DFT results

Compound; Space group; Case; Method; Remark; Result
trigonal Ba1 S3 Sc2; P-3m1; -; r2SCAN; -; DOS within ~0.2 eV of EF 0.464 states/eV per atom
tetragonal Ag1 Zn4; I4/mmm; -; PET-OMat-S (machine-learned potential); -; "single-crystal elastic constant C44 9.94 GPa; Voigt-Reuss-Hill Poisson ratio ν_VRH 0.414; polycrystalline P-wave velocity 3.298 km/s; transverse wave speed cT in a polycrystalline solid 1.261 km/s; Debye temperature (elastic) 170.6 K"
Mg8Pd2Sn3; Cmmm; neutral Mg vacancy (9-fold site), 26-atom cell, from the pure elements; PBEsol; -; formation enthalpy 0.74 eV
AlB2-type YB2 (10-11); -; 11.4 Å thin film; HSE06; -; DOS within ~0.2 eV of EF 0.266 states/eV per atom
Y8Ag2Ga; C2/m; (110) surface, 9.8 Å film; LDA; doubtful: it includes the strain energy of another functional's geometry; surface energy γ 1.42 J/m2
PdNi5; P-62m; (10-10) surface, 15.1 Å film; HSE06; -; "DOS within ~0.2 eV of EF 0.245 states/eV per atom; spin polarisation in the vicinity of the Fermi level -0.98 %; largest single-site spin moment (m_max) 1.033 μ_B"
MgZn5S5Se; P3m1; Bi substituting for Se, 1 in 4; PBEsol+D3(BJ); doubtful: the moment doesn't fit the electron count, so bands are partly filled on this k-mesh; "net spin magnetic moment per cell 0.555 μ_B; largest single-site spin moment (m_max) 0.262 μ_B"
trigonal Ba3 Fe2 O9 Sr1; P-3m1; neutral v(Fe), cell size N_atoms = 45; optB88-vdW; not the ground state; "computed widest gap in the density of states around EF 0.548 eV; computed energy gap between occupied and unoccupied states 0.000 eV"
hexagonal Cs1 I3 V1 (10-10); P63/mmc; 13.8 Å thin film; HSE12; not the ground state; valence band maximum below the vacuum level 5.62 eV
CuClI; P-1; (100) surface, 16.2 Å film; MS-PBEl; -; WF 6.01 eV
WGe2; I4/mmm; Na substituting for W, 1 in 9; HSE06; -; DOS within ~0.4 eV of EF 0.166 states/eV per atom
rhombohedral Ni1 Si2 Ti1 V2 (11-20); R-3m; 3.7 Å thin film; r2SCAN+rVV10; doubtful: it includes the strain energy of another functional's geometry; surface energy γ 1.78 J/m2
tetragonal O6 Sn2 Ti1; P42/mnm; F(O) (site 2 of 2), substituted fraction x = 1/24; r2SCAN; -; "net spin magnetic moment per cell 1 μ_B; largest single-site spin moment (m_max) 0.230 μ_B"
orthorhombic Ni1 Ta1 V2; Ama2; -; SOGGA; -; computed bandgap 0.00 eV
AuAg3In2; P3m1; Hg substituting for Ag (site 4 of 6), 1 in 24; PBEsol; -; DOS within ~0.4 eV of EF 0.327 states/eV per atom
tetragonal In4 Sc1 Y3; P4/mmm; -; HSE12s; -; computed bandgap 0.00 eV